Simulation summary

[PW91] Zr2SnPtS8, sheet: ionization energy = 6.31 eV
[LAK] rhombohedral samarium titanium aluminum oxide Sm2TiAlO6 in R-3 (remark: doubtful: it includes the strain energy of another functional's geometry): ΔE_f = -3.51 eV/atom